Calculated properties

## SrCr(PO4)2 in P-1
r²SCAN+U results
formation energy: -2.56 eV atom⁻¹

## La3Al2Ge3 in Cmcm
r²SCAN results
formation energy: -0.74 eV atom⁻¹

## orthorhombic K₃Ir(CN)₆ in Pbcn
r²SCAN results
formation energy: -0.31 eV atom⁻¹

## rhombohedral Sr₃TeO₆ in R3̄
r²SCAN results
formation energy: -2.52 eV atom⁻¹

## CaPd4Ga6 in P-6m2
r²SCAN results
formation energy: -0.60 eV atom⁻¹

## La2AuAl3 in Fmmm
r²SCAN results
formation energy: -0.63 eV atom⁻¹

## trigonal NaCaCeF₆ (sodium calcium cerium fluoride) in P3
r²SCAN+U results
formation energy: -4.08 eV atom⁻¹

## trigonal Y₂Cu₂SnGe (yttrium copper tin germanide) in P3m1
r²SCAN results
formation energy: -0.69 eV atom⁻¹

## WPt2 in I4/mmm
r²SCAN results
formation energy: -0.30 eV atom⁻¹

## monoclinic TlNpO(PO₄) in C2/c
r²SCAN+U results
formation energy: -2.66 eV atom⁻¹

## monoclinic intermetallic Mg₂Pd₃Ga₉ in C2/c
r²SCAN results
formation energy: -0.33 eV atom⁻¹

## Li3Pa2PuTe6 in C2/m
r²SCAN+rVV10 results
formation energy: -1.14 eV atom⁻¹

## CaIrZnGe2 in I-4m2
r²SCAN results
formation energy: -0.47 eV atom⁻¹

## MnPd8Au2 in C2/m
r²SCAN results
formation energy: -0.18 eV atom⁻¹

## trigonal ordered Zr₀.₅Ti₀.₅Cr₂ in P3̄m1
r²SCAN results
formation energy: 0.15 eV atom⁻¹

## tetragonal intermetallic Y₄Pd₁₅In in P4/mmm
r²SCAN results
formation energy: -0.80 eV atom⁻¹

## KRh(SO4)2 in C2/m
r²SCAN results
formation energy: -1.49 eV atom⁻¹

## L21 HoCu₂In
r²SCAN results
formation energy: -0.39 eV atom⁻¹

## hexagonal Hf₄InSiC₂ in P6̄m2
r²SCAN results
formation energy: -0.82 eV atom⁻¹

## W3Cr4 in I4/mmm
r²SCAN results
formation energy: 0.18 eV atom⁻¹

## tetragonal CrCmO₄ in I4₁22
r²SCAN+U results
formation energy: -2.67 eV atom⁻¹

## monoclinic intermetallic Ba₂PdPtAu₆ in C2/m
r²SCAN results
formation energy: -0.55 eV atom⁻¹

## orthorhombic La₂PdTe₃ (lanthanum palladium telluride) in Pnma
r²SCAN+rVV10 results
formation energy: -1.61 eV atom⁻¹

## tetragonal intermetallic VAu₆In in P4/mmm
r²SCAN results
formation energy: -0.07 eV atom⁻¹

## RbZn3F9 in P6/mmm
r²SCAN results
formation energy: -2.28 eV atom⁻¹

## monoclinic Cd₃SeF₄ in Cc
r²SCAN results
formation energy: -2.01 eV atom⁻¹

## Ca3Sn in P63/mmc
r²SCAN results
formation energy: -0.52 eV atom⁻¹

## tetragonal ScRh₄Ge₆ (scandium rhodium germanide) in I4̄2m
r²SCAN results
formation energy: -0.54 eV atom⁻¹

## MoOBr3 in P21/c
r²SCAN+U+rVV10 results
formation energy: -0.96 eV atom⁻¹
expt.: MoOBr3 (phase not stated): formation enthalpy -464 kJ/mol

## trigonal NaVIO₆ in P312
r²SCAN results
formation energy: -1.40 eV atom⁻¹

## rhombohedral NaRuCl₆ (sodium ruthenium chloride) in R3̄m
r²SCAN+rVV10 results
formation energy: -1.01 eV atom⁻¹

## hexagonal Hf₄C₂SbAs in P6̄m2
r²SCAN results
formation energy: -0.96 eV atom⁻¹